Simulation summary

Calculations on A15 PdV<sub>3</sub> with r2SCAN meta-GGA yield a theoretical density of 7.79 g/cm^3, an energy above the lowest-energy combination of other phases of 4 meV per atom, a cohesion energy of 4.69 eV per atom and a DOS at the Fermi level of 0.87 per eV per atom.
With r2SCAN meta-GGA, we obtain for BaSi<sub>6</sub>ON<sub>8</sub> (#44) a theoretical density of 3.77 g/cm^3, an energy above the lowest-energy combination of other phases of -9 meV per atom and a cohesion energy of 5.99 eV per atom.
Calculations on In24Sn5 (I-43m) with r2SCAN meta-GGA yield a theoretical density of 7.11 g/cm^3, a cohesion energy of 2.49 eV per atom and a DOS at the Fermi level of 0.47 per eV per atom.
With r2SCAN meta-GGA, we obtain for SnCo<sub>8</sub>Sc<sub>3</sub> (#156) (spin-paired calculation) a theoretical density of 7.73 g/cm^3, a cohesion energy of 4.46 eV per atom and a DOS at the Fermi level of 1.433 per eV per atom.
With r2SCAN meta-GGA, we obtain for cubic antiperovskite lithium oxychloride a theoretical density of 2.10 g/cm^3, an energy above the lowest-energy combination of other phases of 25 meV per atom and a cohesion energy of 3.77 eV per atom.
Calculations on calcium titanate-type magnesium aluminate with r2SCAN meta-GGA yield a theoretical density of 3.96 g/cm^3, an energy above the lowest-energy combination of other phases of 97 meV per atom and a cohesion energy of 6.05 eV per atom. Measurements on MgAl2O4 (Fd-3m) find a cohesive energy of 6.101 eV per atom. Measurements on MgAl2O4 (spinel, Fd-3m) find a density of 3.58 g/cm³ (transparent ceramic).
With r2SCAN+U, we obtain for rhombohedral lanthanum ferrite (#167) a theoretical density of 6.63 g/cm^3 and an energy above the lowest-energy combination of other phases of 6 meV per atom. In the lab, LaFeO3 (orthorhombic, Pnma) shows a density of 6.63 g/cm³.
With r2SCAN+U, we obtain for σ-nickel pyrophosphate (#14) a theoretical density of 4.23 g/cm^3 and an energy above the lowest-energy combination of other phases of -12 meV per atom. When Ni2P2O7 (β, C2/m) is measured, the density is 4.1698 g/cm³ (single crystal, 853 K, X-ray density, high-temperature Weissenberg X-ray).
With r2SCAN+U, we obtain for Mo<sub>3</sub>Cr<sub>2</sub>LiO<sub>12</sub> (#2) a theoretical density of 3.99 g/cm^3 and an energy above the lowest-energy combination of other phases of 52 meV per atom.
Calculations on MnCo2Ga3 (P-3m1) with r2SCAN meta-GGA yield a theoretical density of 8.47 g/cm^3, an energy above the lowest-energy combination of other phases of 92 meV per atom, a cohesion energy of 3.67 eV per atom and a DOS at the Fermi level of 0.39 per eV per atom.
Calculations on SrY2F8 (C2/m) with r2SCAN meta-GGA yield a theoretical density of 4.78 g/cm^3, an energy above the lowest-energy combination of other phases of 22 meV per atom and a cohesion energy of 5.96 eV per atom.
Calculations on Ca4ZnO5 (C2/m) with r2SCAN meta-GGA yield a theoretical density of 3.93 g/cm^3, an energy above the lowest-energy combination of other phases of 64 meV per atom and a cohesion energy of 5.24 eV per atom.
With r2SCAN meta-GGA, we obtain for Bi<sub>12</sub>GeO<sub>20</sub> (#197) a theoretical density of 9.10 g/cm^3, an energy above the lowest-energy combination of other phases of -19 meV per atom and a cohesion energy of 4.03 eV per atom. In experiments on it, the density is 9.22 g/cm³.
With r2SCAN meta-GGA, we obtain for BaSi<sub>6</sub>N<sub>8</sub> (#44) a theoretical density of 3.86 g/cm^3, an energy above the lowest-energy combination of other phases of -12 meV per atom and a cohesion energy of 5.88 eV per atom.
With r2SCAN meta-GGA, we obtain for Ti<sub>2</sub>ScN<sub>3</sub> (#164) a theoretical density of 5.05 g/cm^3, an energy above the lowest-energy combination of other phases of 0 meV per atom, a cohesion energy of 6.65 eV per atom and a DOS at the Fermi level of 0.33 per eV per atom.
With r2SCAN+rVV10, we obtain for InCdAgSe<sub>3</sub> (#8) a theoretical density of 5.67 g/cm^3, an energy above the lowest-energy combination of other phases of 14 meV per atom and a cohesion energy of 3.10 eV per atom.
Calculations on Ruddlesden-Popper barium orthostannate (#139) with r2SCAN meta-GGA yield a theoretical density of 6.60 g/cm^3, an energy above the lowest-energy combination of other phases of -30 meV per atom and a cohesion energy of 5.28 eV per atom. In the lab, Ba2SnO4 (I4/mmm) shows a density of 6.4 g/cm³ (nanostructure, experimental, nanocrystalline powder, hydrostatic in toluene).
Calculations on Fe<sub>8</sub>Si (#139) with r2SCAN meta-GGA yield a theoretical density of 7.47 g/cm^3, an energy above the lowest-energy combination of other phases of 80 meV per atom, a cohesion energy of 4.70 eV per atom and a DOS at the Fermi level of 0.58 per eV per atom.
Calculations on NiZrSi (#62) with r2SCAN meta-GGA yield a theoretical density of 6.64 g/cm^3, an energy above the lowest-energy combination of other phases of -36 meV per atom, a cohesion energy of 5.94 eV per atom and a DOS at the Fermi level of 0.16 per eV per atom.
Calculations on Ru<sub>2</sub>Mg<sub>3</sub> (#213) with r2SCAN meta-GGA yield a theoretical density of 5.54 g/cm^3, an energy above the lowest-energy combination of other phases of -136 meV per atom, a cohesion energy of 3.68 eV per atom and a DOS at the Fermi level of 0.36 per eV per atom.
Calculations on Mg15HgIn4 (P4/mmm) with r2SCAN meta-GGA yield a theoretical density of 3.90 g/cm^3, an energy above the lowest-energy combination of other phases of 10 meV per atom, a cohesion energy of 1.90 eV per atom and a DOS at the Fermi level of 0.40 per eV per atom.
With r2SCAN meta-GGA, we obtain for RuCoMn<sub>6</sub> (#65) (spin-paired calculation) a theoretical density of 9.39 g/cm^3, a cohesion energy of 3.31 eV per atom and a DOS at the Fermi level of 1.286 per eV per atom.
Calculations on κ-Re<sub>4</sub>Zr<sub>9</sub>O<sub>3</sub> with r2SCAN meta-GGA yield a theoretical density of 9.94 g/cm^3, an energy above the lowest-energy combination of other phases of -10 meV per atom, a cohesion energy of 6.92 eV per atom and a DOS at the Fermi level of 0.55 per eV per atom.
Calculations on CrMoSe4 (P-6m2) with r2SCAN+rVV10 yield a theoretical density of 6.23 g/cm^3, an energy above the lowest-energy combination of other phases of 79 meV per atom and a cohesion energy of 4.07 eV per atom.
Calculations on TiHf<sub>3</sub>C<sub>4</sub> (#166) with r2SCAN meta-GGA yield a theoretical density of 10.99 g/cm^3, an energy above the lowest-energy combination of other phases of 34 meV per atom, a cohesion energy of 7.80 eV per atom and a DOS at the Fermi level of 0.12 per eV per atom.
Calculations on CaYNi (Cmcm) with r2SCAN meta-GGA yield a theoretical density of 3.82 g/cm^3, an energy above the lowest-energy combination of other phases of 23 meV per atom, a cohesion energy of 3.84 eV per atom and a DOS at the Fermi level of 0.71 per eV per atom.
With r2SCAN meta-GGA, we obtain for YAl3O6 (C2/c) a theoretical density of 4.14 g/cm^3, an energy above the lowest-energy combination of other phases of 42 meV per atom and a cohesion energy of 6.64 eV per atom.
With r2SCAN meta-GGA, we obtain for IrTaSi (#62) a theoretical density of 15.14 g/cm^3, an energy above the lowest-energy combination of other phases of -172 meV per atom, a cohesion energy of 7.46 eV per atom and a DOS at the Fermi level of 0.17 per eV per atom.
Calculations on Ir<sub>3</sub>Ca (#221) with r2SCAN meta-GGA yield a theoretical density of 16.07 g/cm^3, a cohesion energy of 5.82 eV per atom and a DOS at the Fermi level of 0.794 per eV per atom.
Calculations on Dy3GaS6 (Cmc21) with r2SCAN+rVV10 yield a theoretical density of 5.55 g/cm^3 and an energy above the lowest-energy combination of other phases of -5 meV per atom. Experiment gives it a density of 5.58 g/cm³ (orthorhombic, X-ray density).
Calculations on Ga<sub>7</sub>Fe<sub>9</sub>O<sub>24</sub> (#1) with r2SCAN meta-GGA yield a theoretical density of 5.48 g/cm^3, an energy above the lowest-energy combination of other phases of 20 meV per atom and a cohesion energy of 5.09 eV per atom.
With r2SCAN meta-GGA, we obtain for Ti<sub>2</sub>Ge (#140) a theoretical density of 5.77 g/cm^3, an energy above the lowest-energy combination of other phases of 60 meV per atom, a cohesion energy of 5.03 eV per atom and a DOS at the Fermi level of 0.43 per eV per atom.